Computed values

An O atom (neighbours Ga at 1.83 Å (which has 4 O), Zn at 1.90 Å (3 O), In at 2.08 Å (6 O); 2.93 Å from the defect) at an O vacancy (charge 0; the missing O was bonded to 2 Ga and 2 Zn; nearest metals Ga at 1.5 Å, Ga at 1.6 Å, Zn at 2.5 Å, Zn at 3.3 Å and Zn at 3.6 Å) in amorphous InGaZnO4 of low density (5.24 g/cm³) was studied in HSE06 ΔSCF on r²SCAN geometries (remark: not checked against measurements; a learned potential made the glass), where its core-level O 1s binding-energy shift (relative to its element's mean in the defect-free film) equals -0.61 eV. Within PBE0-D3(BJ) on r²SCAN+rVV10 geometries, the reaction Al-O + NH3 → Al-NH2 + H-O of one molecule with one Al-O bond in Zr2Al2O7 in the amorphous state (one reaction site chosen for a low transition state: 1.83 Å bond, attacked Al 5-fold coordinated by O, leaving O linked to 2 Al and 1 Zr, making angles of 111° and 127° with the bond) (remark: a learned potential made the glass; the attacked bond doesn't fully break) is found to have a calculated gap of the cell at Γ (at the transition state) of 5.74 eV and a calculated gap of the cell at Γ (in the product) of 5.73 eV. The Si_Hf defect in monoclinic hafnia was studied in DD-RSH-CAM (remark: a further charge may be stable), where its lowest stable charge equals -2 e. Within optB88-vdW//rev-vdW-DF2, BCl3* → BCl2* + Cl* on Mo(110) (remark: the same calculation in rev-vdW-DF2 missed its lab check) is found to have an activation barrier from the adsorbed reactant of 0.07 eV and an energy of the transition state relative to the gas-phase reactant of -2.03 eV. Within optB86b-vdW, an 8-layer stack of H-MoTe2 in AbA BcB CaC AbA BcB CaC AbA BcB stacking (anion positions in capital letters, lowest atomic plane first) (remark: not checked against measurements) is found to have a valence band maximum relative to the vacuum above of -5.033 eV and a conduction band minimum relative to the vacuum above of -4.421 eV. Within r²SCAN-D4//ωB97X-D3(BJ), gas-phase ligand exchange between MoOCl3 and AlH(CH3)2 to form MoH(O)Cl2 and Al(CH3)2Cl (remark: not checked against measurements) is found to have a reaction enthalpy at 298 K of -77.8 kJ/mol. gaseous AlH(OEt)⁺ (singlet, cation of: ethoxohydridoaluminium) was studied in ωB97X-D3(BJ), where its zero-point energy equals 2.123 eV. The reaction MoOCl4 → MoOCl3* + Cl* on bare a-Al2O3 (1.11 nm² surface unit cell) was studied in optB88-vdW//r²SCAN+rVV10 (remark: r2SCAN+rVV10 missed its lab check on barriers; one patch of a glass that a learned potential made; the adsorbed molecule has a nearly broken bond), where its activation barrier (from the adsorbed state) equals 0.82 eV. O-site vacancy in 3:1 In:Ga amorphous oxide (cation atomic ratio) was studied in HSE06 (remark: a learned potential made the glass; probably too shallow; leaves out levels buried in the valence band; some of its traps are shallow in r2SCAN, and may ionise in a larger cell), where its standard deviation over sites of the filled Kohn-Sham defect level (charge 0) equals 0.34 eV. the gas-phase ligand exchange Cu(acac)2 + SiH3N(CH3)2 → Cu(N(CH3)2)(acac) + SiH3OC(CH3)(CHC(CH3)(O)) (acac: acetylacetonate) was studied in ωB97M-V//ωB97X-D3(BJ) (remark: not checked against measurements), where its reaction enthalpy at 298 K equals 95.1 kJ/mol, its Gibbs energy of reaction at 100 °C and 1 bar equals 87.8 kJ/mol, its Gibbs energy of reaction at 200 °C and 1 bar equals 86.1 kJ/mol, its Gibbs energy of reaction at 300 °C and 1 bar equals 84.4 kJ/mol and its Gibbs energy of reaction at 400 °C and 1 bar equals 82.8 kJ/mol. Within PBE0-D3(BJ)//ωB97X-D3(BJ), the gas-phase dissociative electron attachment e⁻ + WO2(OMe) → WO2 + OCH3⁻ (remark: not checked against measurements) is found to have a thermochemical threshold energy at 0 K of 3.43 eV. loss of one H atom from adsorbed CH3NH to the surface, forming CH2NH* and H*, on Si-terminated Mo3Si(110) was studied in optB88-vdW//rev-vdW-DF2 (remark: the same calculation in rev-vdW-DF2 missed its lab check), where its activation barrier from the adsorbed reactant equals 1.15 eV. Within rev-vdW-DF2, the band of the twist of SiH2 bonded to two O (one mode per cell) at the reacting site after the step O-SiH2I* + H2O → O-SiH2(OH)* + HI (earlier: SiH2I2 binds at O-H and loses I as HI) on OH-terminated α-cristobalite SiO2(101) with 4.9 single Si-OH groups per nm² (1.6 nm² supercell) (remark: not checked against measurements; the product may have lower forms) is found to have an infrared intensity (per cell, field normal to the surface) of 3.0 km/mol. the reaction CH3C(CH)CHC(CH3)CH2O* → CH3C(C)CHC(CH3)CH2O* + H* on Ru(0001) was studied in RPBE//rev-vdW-DF2, where its activation barrier from the adsorbed reactant equals 0.22 eV. Within PBE0-D3(BJ)//ωB97X-D3(BJ), gaseous W(tBu)Cl5 (name: (tert-butyl)pentachlorotungsten) (remark: not checked against measurements) is found to have a vertical ionization energy of 9.20 eV, an adiabatic ionization energy (the cation is rearranged) of 6.70 eV, a vertical electron affinity of 3.32 eV, an adiabatic electron affinity of 3.62 eV and an anion vertical detachment energy of 3.81 eV. Within GGA-PBEsol, the band of the Ge-H stretch of GeH bonded to three Si (one mode per cell) at the reacting site after the step AsH3(g) → AsH2* + H* (at neighbouring atoms of two dimers in one row (bare Ge and bare Ge)) on clean Si(001)-2×1 (2.4 nm² cell) (remark: the product may have lower forms) is found to have a mean length of the stretching bonds of 1.542 Å. the rock-salt TaC(001) / hcp Ru(0001) junction (layers listed bottom to top, 3:5 commensurate supercell, up to 2.5% strain, close-packed directions misaligned by 14° between successive crystals) was studied in PBEsol + Landauer transport (remark: the same calculation in r2SCAN missed its lab check on sharp joins of pure metals; an idealized interface), where its specific resistance equals 1.09 fΩ m², its mean electron reflection probability (incident from the lower TaC) equals 44.8 %, its mean electron reflection probability (incident from the upper Ru) equals 69.3 % and its Landauer conductance per area equals 0.5231 ×10¹⁵ S/m². one Mo atom on free-standing pristine monolayer 1H-MoS2, at 6% biaxial tension was studied in RPBE on r²SCAN+rVV10 geometries (remark: not checked against measurements; may not be converged; assumes that the spin changes freely), where its barrier to pass through the sheet from its deepest site equals 2.02 eV. Within B2GP-PLYP-D3(BJ)//ωB97X-D3(BJ), the vapor-phase elimination of atomic I from CHBrI2 to give CHBrI (remark: not checked against measurements) is found to have a bond dissociation energy at 0 K of 1.93 eV. Within HSE06, the Mn_Ge defect in germanium-I (energetically preferred configuration in each charge state) is found to have a lowest principal value of the elastic dipole (positive if it expands the crystal) (charge 0) of -0.3 eV, a middle principal value of the elastic dipole (positive if it expands the crystal) (charge 0) of 0.5 eV and a highest principal value of the elastic dipole (positive if it expands the crystal) (charge 0) of 7.4 eV. an Al(CH3)2Br adsorbate on γ-phase TiAl(110) with Al termination was studied in rev-vdW-DF2 (remark: this method missed its lab check), where its adsorption energy (negative if bound) equals -1.34 eV and its formation energy (against Al(s), HBr(g), CH4(g) and H2(g)) equals -1.19 eV. H2* → 2 H* on the Al-terminated (100) surface of RuAl was studied in RPBE//rev-vdW-DF2, where its activation barrier from the adsorbed reactant equals 0.98 eV and its energy of the transition state relative to the gas-phase reactant equals 0.98 eV. CH4* → CH3* + H* on Rh(211) was studied in r²SCAN+rVV10//rev-vdW-DF2 (remark: not checked against measurements; the slab's lower magnetic state isn't used), where its reaction energy (each species adsorbed separately) equals -0.37 eV. wurtzite Ga0.75Sc0.25N containing 4.17 at.% lanthanum relative to total cations (fully relaxed, single Ga34Sc12La2N48 SQS, single domain) was studied in r²SCAN+rVV10 (remark: not checked against measurements), where its elastic constant C11 equals 277 GPa, its elastic constant C12 equals 139 GPa, its elastic constant C13 equals 118 GPa, its elastic constant C33 equals 250 GPa and its elastic constant C44 equals 73 GPa.